{"compound": "amorphous In-Ga-Zn oxide (In:Ga:Zn = 10:1:1)", "system": "O atom (bonded to 2 In and 1 Ga; to 3 In and 1 Ga without the defect; 3.79 Å from the defect) at interstitial H (charge +1; as a hydroxyl; nearest metals In at 2.5 Å, In at 2.6 Å, In at 2.8 Å, In at 2.9 Å and In at 2.9 Å)", "method": "HSE06 on r2SCAN geometries", "remark": "such values missed their lab check; a learned potential made the glass; the structure isn't a minimum in HSE06; includes a lasting rearrangement of the glass", "¹⁷O QCC (C_Q) [MHz]": 4.68}
{"compound": "amorphous In-Zn oxide (In:Zn = 1:1)", "system": "O atom (neighbours Zn at 1.96 Å (which has 4 O), In at 2.08 Å (6 O), In at 2.17 Å (5 O), Zn at 2.31 Å (5 O); 2.68 Å from the defect) at an O vacancy (charge 0; the missing O was bonded to 2 In and 1 Zn; nearest metals In at 1.7 Å, Zn at 1.7 Å, In at 1.8 Å, Zn at 3.4 Å and Zn at 3.5 Å)", "method": "LAK on r2SCAN geometries", "remark": "such values missed their lab check; a learned potential made the glass; the sign means little, as η is near 1", "¹⁷O QCC (C_Q) [MHz]": -2.76, "η (EFG)": 0.81}
{"compound": "melt-quenched amorphous InGaZnO4 (quench rate 270 K/ps)", "system": "O atom (bonded to 2 In, 1 Ga and 1 Zn; 3.48 Å from the defect) at interstitial H (charge +1; as a hydroxyl; nearest metals In at 2.7 Å, Zn at 2.8 Å, In at 2.8 Å, In at 3.1 Å and In at 3.1 Å)", "method": "LAK on r2SCAN geometries", "remark": "such values missed their lab check; a learned potential made the glass; includes a lasting rearrangement of the glass", "¹⁷O QCC (C_Q) [MHz]": -2.81}
{"compound": "non-crystalline In–Ga–Zn oxide with [In]:[Ga]:[Zn] = 2:1:1", "system": "O atom (bonded to 3 In; 3.13 Å from the defect) at an O vacancy holding one H (charge +1; as H on metal; the missing O was bonded to 1 In and 2 Ga; nearest metals In at 1.9 Å, Ga at 2.4 Å, Ga at 2.7 Å, Zn at 3.2 Å and Zn at 3.3 Å)", "method": "HSE06 on r2SCAN geometries", "remark": "such values missed their lab check; a learned potential made the glass", "¹⁷O QCC (C_Q) [MHz]": -5.23}
{"compound": "amorphous In-Ga-Zn oxide (In:Ga:Zn = 1:3:2)", "system": "O atom (bonded to 2 Ga and 2 Zn; 3.96 Å from the defect) at an O vacancy holding one H (charge -1; as H on metal; the missing O was bonded to 1 In, 1 Ga and 2 Zn; nearest metals Zn at 1.4 Å, Ga at 1.6 Å, Zn at 2.3 Å, In at 2.4 Å and Ga at 3.4 Å)", "method": "DFT (r2SCAN)", "remark": "such values missed their lab check; a learned potential made the glass; it may ionize in a larger cell; metals trap two of the electrons, and in HSE06 such forms are almost never as stable as charge +1", "¹⁷O QCC (C_Q) [MHz]": 1.27, "η (EFG)": 0.80}
{"compound": "non-crystalline In–Ga–Zn oxide with [In]:[Ga]:[Zn] = 5:1:3", "system": "O atom (bonded to 2 In, 1 Ga and 1 Zn; 3.21 Å from the defect) at an O vacancy holding one H (charge +1; as H on metal; the missing O was bonded to 3 In and 1 Zn; nearest metals In at 1.9 Å, In at 2.5 Å, In at 2.5 Å, Zn at 2.6 Å and In at 3.3 Å)", "method": "DFT (r2SCAN)", "remark": "such values missed their lab check; a learned potential made the glass; includes a lasting rearrangement of the glass", "¹⁷O QCC (C_Q) [MHz]": -1.34, "η (EFG)": 0.86}
{"compound": "amorphous In-Ga oxide (In:Ga = 1:2)", "system": "O atom (bonded to 2 In and 2 Ga at 1.87 to 2.28 Å), defect-free, quenched sample 1", "method": "DFT (r2SCAN)", "remark": "such values missed their lab check; a learned potential made the glass", "¹⁷O QCC (C_Q) [MHz]": 2.50, "η (EFG)": 0.70}
{"compound": "non-crystalline In–Ga–Zn oxide with [In]:[Ga]:[Zn] = 4:2:3", "system": "O atom (bonded to 1 Ga and 2 Zn; 3.68 Å from the defect) at an O vacancy (charge +2; the missing O was bonded to 2 In, 1 Ga and 1 Zn; nearest metals Ga at 2.1 Å, In at 2.4 Å, In at 2.5 Å, Zn at 2.7 Å and In at 3.0 Å)", "method": "LAK on r2SCAN geometries", "remark": "such values missed their lab check; a learned potential made the glass", "¹⁷O QCC (C_Q) [MHz]": 4.55}
{"compound": "indium gallium oxide (amorphous, 1 In per 5 Ga)", "system": "O atom (bonded to 3 Ga at 1.84 to 1.98 Å) (the highest in coupling of 4 such), defect-free, melt-quenched sample 1", "method": "r2SCAN with semicore states", "remark": "such values missed their lab check; a learned potential made the glass", "¹⁷O QCC (C_Q) [MHz]": 6.27}
{"compound": "amorphous In-Ga-Zn oxide (In:Ga:Zn = 2:1:2)", "system": "O atom (bonded to 2 In, 1 Ga and 1 Zn; 2.67 Å from the defect) at an O vacancy holding one H (charge -1; as H on metal; the missing O was bonded to 3 In; nearest metals In at 2.1 Å, In at 2.1 Å, In at 2.2 Å, Ga at 3.3 Å and In at 3.3 Å)", "method": "DFT (r2SCAN)", "remark": "such values missed their lab check; a learned potential made the glass; metals trap two of the electrons, and in HSE06 such forms are almost never as stable as charge +1", "¹⁷O QCC (C_Q) [MHz]": -2.76, "η (EFG)": 0.75}
{"compound": "indium gallium oxide (amorphous, 3 In per 1 Ga)", "system": "O atom (bonded to 4 In at 2.04 to 2.30 Å), defect-free, melt-quenched sample 4", "method": "r2SCAN with semicore states", "remark": "such values missed their lab check; a learned potential made the glass", "¹⁷O QCC (C_Q) [MHz]": -2.93}
{"compound": "indium zinc oxide (amorphous, 2 In per 1 Zn)", "system": "O atom (bonded to 2 In and 2 Zn at 1.98 to 2.34 Å), defect-free, melt-quenched sample 2", "method": "HSE06 on r2SCAN geometries", "remark": "such values missed their lab check; a learned potential made the glass", "¹⁷O QCC (C_Q) [MHz]": -2.71}
{"compound": "amorphous In-Ga-Zn oxide (In:Ga:Zn = 4:1:1)", "system": "O atom (bonded to 4 In; 3.46 Å from the defect) at interstitial H (charge -1; as a hydroxyl; nearest metals Ga at 2.4 Å, In at 2.6 Å, In at 2.7 Å, In at 2.8 Å and In at 3.2 Å)", "method": "DFT (r2SCAN)", "remark": "such values missed their lab check; a learned potential made the glass; metals trap two of the electrons, and in HSE06 such forms are almost never as stable as charge +1; includes a lasting rearrangement of the glass", "¹⁷O QCC (C_Q) [MHz]": -1.21, "η (EFG)": 0.19}
{"compound": "gallium zinc oxide (amorphous, 5 Ga per 1 Zn)", "system": "O atom (bonded to 3 Ga; 2.85 Å from the defect) at an O vacancy holding two H (charge +2; as one H on metal and a hydroxyl; the missing O was bonded to 3 Ga; nearest metals Ga at 1.8 Å, Ga at 1.9 Å, Ga at 2.2 Å, Ga at 3.4 Å and Ga at 3.7 Å)", "method": "LAK on r2SCAN geometries", "remark": "such values missed their lab check; a learned potential made the glass", "¹⁷O QCC (C_Q) [MHz]": 4.59}
{"compound": "amorphous Ga-Zn oxide (Ga:Zn = 2:1)", "system": "O atom (bonded to 3 Ga; 2.04 Å from the defect) at an O vacancy holding two H (charge +2; as one H on metal and a hydroxyl; the missing O was bonded to 3 Ga; nearest metals Ga at 1.6 Å, Ga at 2.0 Å, Ga at 2.3 Å, Zn at 3.1 Å and Ga at 3.2 Å)", "method": "HSE06 on r2SCAN geometries", "remark": "such values missed their lab check; a learned potential made the glass", "¹⁷O QCC (C_Q) [MHz]": 5.32}
{"compound": "amorphous In-Ga oxide (In:Ga = 2:1)", "system": "O atom (bonded to 3 In at 2.07 to 2.21 Å), defect-free, quenched sample 1", "method": "HSE06 on r2SCAN geometries", "remark": "such values missed their lab check; a learned potential made the glass", "¹⁷O QCC (C_Q) [MHz]": 4.11}